Calculated properties

the gas-phase dissociative ionization e⁻ + PCl2(NHMe) → PCl(NHMe)⁺ + Cl + 2 e⁻ was studied in PBE0-D3(BJ)//ωB97X-D3(BJ) (remark: not checked against measurements), where its thermodynamic threshold (T = 0 K) equals 10.44 eV.

The W<sub>B</sub> defect in cubic BAs was studied in r2SCAN with HSE06 band edges (remark: spin-orbit coupling matters here, and is left out; less sure for a partly filled d or f shell), where its charge-state transition level (+/0) referenced to the VBM equals 0.60 eV, its charge-state transition level (+/0) under the CBM equals 1.23 eV, its charge-state transition level (0/-) referenced to the VBM equals 1.12 eV and its charge-state transition level (0/-) under the CBM equals 0.70 eV.